Calculated properties

## tetragonal ZnGaAlSe4 (I-4), 300 K
r2SCAN results
lattice thermal conductivity (a): 8.8 W/(m K)
lattice thermal conductivity (b): 8.8 W/(m K)
lattice thermal conductivity (c): 11 W/(m K)

## trigonal BaZrTeO6 (P-31c), 600 K
r2SCAN results
lattice thermal conductivity (a): 2.4 W/(m K)
lattice thermal conductivity (b): 2.4 W/(m K)
lattice thermal conductivity (c): 1.4 W/(m K)

## CuGaTeSe (I212121), at 600 K
r2SCAN+rVV10 results
lattice thermal conductivity: 3.4 W/(m K)
isotopically pure lattice thermal conductivity: 3.5 W/(m K)
lattice thermal conductivity in 100 nm grains: 2.0 W/(m K)
lattice thermal diffusivity: 2.0 mm²/s
isochoric heat capacity: 1.69 MJ/(m³ K)
heat capacity weighted anharmonic linewidth percent of frequency: 4.1

## K3LuSb2 (Ibam), at 300 K
r2SCAN+rVV10 results
lattice thermal conductivity: 0.77 W/(m K)
isotopically pure lattice thermal conductivity: 0.77 W/(m K)
lattice thermal conductivity in 100 nm grains: 0.62 W/(m K)
lattice thermal diffusivity: 0.77 mm²/s
isochoric heat capacity: 1.00 MJ/(m³ K)
heat capacity weighted anharmonic linewidth percent of frequency: 3.9

## rhombohedral NaTbSe2 (R-3m), 600 K
r2SCAN+rVV10 results
lattice thermal conductivity: 1.8 W/(m K)
isotopically pure lattice thermal conductivity: 1.8 W/(m K)
lattice thermal conductivity in 100 nm grains: 1.6 W/(m K)
lattice thermal diffusivity: 1.1 mm²/s
isochoric heat capacity: 1.62 MJ/(m³ K)
heat capacity weighted anharmonic linewidth percent of frequency: 4.6

## calcium ferrite-type CaAl2O4 (Pnma), 300 K
r2SCAN results
lattice thermal conductivity (a): 11 W/(m K)
lattice thermal conductivity (b): 22 W/(m K)
lattice thermal conductivity (c): 9.7 W/(m K)

## cubic MgCoCr4O8 (F-43m), 300 K
r2SCAN+U results
lattice thermal conductivity: 49 W/(m K)
isotopically pure lattice thermal conductivity: 50 W/(m K)
lattice thermal conductivity in 100 nm grains: 17 W/(m K)
lattice thermal diffusivity: 17 mm²/s
isochoric heat capacity: 2.86 MJ/(m³ K)
heat capacity weighted anharmonic linewidth percent of frequency: 0.43

## Fe(SeO4)F (C2/c), at 300 K
r2SCAN+U results
lattice thermal conductivity (a): 4.8 W/(m K)
lattice thermal conductivity (b): 2.0 W/(m K)
lattice thermal conductivity (c): 4.6 W/(m K)